Bi₄Cd₂Li₃Mg₂Na (space group P4̄2m, No. 111) by r2SCAN+rVV10 -> bulk elastic modulus 36 GPa
Al₂C₂Sc (space group P3̄m1, No. 164) by GGA-PBEsol -> ΔEf -0.36 eV per atom
CrMgRhS₄ (space group Imma, No. 74) by r²SCAN -> bulk elastic modulus 97 GPa
Li4Ba3As4 (space group Immm) by r²SCAN -> ΔEf -1.12 eV per atom
Ga₂Mn₂S₅ (space group P3̄m1, No. 164) by r2SCAN+rVV10 -> bulk elastic modulus 47 GPa
GaMg₂Ni (space group P6₃/mmc, No. 194), spin-restricted by r²SCAN -> ΔEf -0.26 eV per atom
As2TeO8 (space group P21/c) by HSE06 -> atomic volume 11.2 A^3/atom
AgBa₂CaHf₃O₁₂Ta (space group P1, No. 1) by r²SCAN -> ρ 8.12 g/cc, energy of cohesion 6.79 eV per atom
K₂O₇Ti₃ (space group P2₁/m, No. 11) by r2SCAN+U -> atomic volume 13.4 A^3/atom
IrPTe (space group Pca2₁, No. 29), temperature: 300 by Boltzmann equation in PBEsol -> directionally averaged lattice thermal conductivity κl at 300 K from the phonon BTE with PBEsol force constants 34.14 W/mK, phonon thermal conductivity κph in the direction where it is lowest, from the Boltzmann equation with the PBEsol functional at 300 K 30.78 W/mK, κL,max/κL,min at 300 K from the PBEsol phonon BTE 1.20, mean frequency-normalised phonon broadening at 300 K from Boltzmann transport with the PBEsol functional 0.17 %, κC/(κP + κC) at T = 300 K (PBEsol phonon BTE) 0.15 %
F₆SnTi (space group P1, No. 1) by r²SCAN -> atomic volume 14.4 A^3/atom
Rh2O3 (space group Pbcn) by r²SCAN -> net magnetization 0.00 μ_B/atom
MoO₆TiZn (space group R3, No. 146) by HSE06 (remark: without LO-TO splitting) -> maximum zone-center phonon frequency (no LO-TO splitting) 887 cm⁻¹
ScAl7N8 (space group P3m1) by r²SCAN -> atomic volume 10.9 A^3/atom
Ga₂MgP₄Si (space group I4̄2m, No. 121), temperature: 300 by r²SCAN -> r2SCAN-BTE phonon thermal conductivity at 300 K, maximised over all directions 31.16 W/mK, average lattice thermal conductivity κL at 300 K without isotope scattering (Boltzmann transport equation, r2SCAN) 30.52 W/mK, Γ_4ph/Γ_total of heat-carrying phonons at 300 K (r2SCAN, BTE) 5.5 %, cutoff MFP giving half of the total lattice thermal conductivity at 300 K by the BTE with the r2SCAN meta-GGA 333.0 nm, κph,a (300 K, r2SCAN BTE) 31.16 W/mK, κ_lat,b (300 K, BTE, r2SCAN) 31.16 W/mK
ZrMo8O26 (space group P-1), scheme: MBD-FI, parts: layers by HSE06+MBD-FI -> E_exf (HSE06+MBD-FI) 29.9 meV/Å^2
Mg3BiN (space group Pm-3m), temperature: 600, bands: hse06, carriers: holes, doping: 19 by AMSET without the carriers' screening of phonons (r2SCAN's bands fitted to HSE06's, with spin-orbit coupling) -> hole mobility at 600 K (AMSET) 89 cm²/Vs, second-best-axis μp at 600 K computed with AMSET 89 cm²/Vs, fraction of hole scattering due to polar phonons in the pure crystal at 600 K 98 %, Fröhlich scattering rate for holes in the pristine material at 600 K 73.0 per ps, hole drift mobility μ computed using AMSET at a carrier density of 10¹⁹ cm⁻³ and 600 K 74 cm²/Vs, p-type conductivity at p = 10¹⁹ cm⁻³ and 600 K (AMSET) 119 S/cm
AlBeNO₃Si (space group P6₃/m, No. 176) by r²SCAN -> rigidity modulus 93 GPa, tensile modulus 240 GPa
GeHfS₃ (space group Pnma, No. 62) by Meep, on r2SCAN with the gap of HSE06 -> wire-grid polarizer extinction ratio at 193 nm 30.9 dB, transmittance of the wire-grid polariser at a wavelength of 193 nm 26 %
BaF₁₂Ni₄ (space group Im3̄, No. 204) by r²SCAN -> reflectance contrast between polarisations at 555 nm 0 points
AcCdPO (space group R-3m) by r²SCAN -> ρ 7.35 g/cc, energy above the lowest-energy combination of other phases 6 meV/atom, energy of cohesion 4.69 eV per atom
Y2Ta3Ge4 (space group P21/c) by r²SCAN -> ρ 10.03 g/cc, energy above the lowest-energy combination of other phases -44 meV/atom, energy of cohesion 6.00 eV per atom, electronic DOS g(EF) 0.43 per eV per atom
Hf₃NSc (space group Pmn2₁, No. 31), (010) face by r²SCAN -> surface energy γ 1.63 J/m²
AsB (space group P4₂/mnm, No. 136), carriers: holes by a model fitted to full electron-phonon transport (PBEsol, on bands fitted to HSE06's, with spin-orbit coupling) -> peak directionally averaged thermoelectric power factor for holes, predicted by a model fit to full matrix elements 68 μW/(cm K²)